Calculated properties

1. CrB-type vanadium monoboride: isotropic Eliashberg theory in r2SCAN superconducting temperature by isotropic Eliashberg theory 0.0 K